First-principles data

crystal	system	functional	remark	bond length Cl-Hf [Å]	height above the adsorbate-free surface's top heavy atom [Å]
surface-hydroxylated m-HfO₂(-111) (2.3 OH_t and 2.3 OH_br per nm²)	Cl atom (in Cl3Hf; bonded to Hf) of reacted HfCl4 (split into Cl3Hf (on Hf and O) and Cl (on Hf)), coverage 0.76 per nm²	r²SCAN+rVV10	other products may be lower	2.34	2.3
TiN(111) covered by 2/3 ML O + 1/3 ML OH, both on the N sites that continue the bulk lattice	Cl atom (in Cl3Hf; bonded to Hf; one of 3 alike) of the adsorbed product of the step O-H* + HfCl4 → O-HfCl3* + HCl, coverage 1.08 per nm²	r²SCAN+rVV10	an idealized termination; the product may have lower forms	2.34	2.7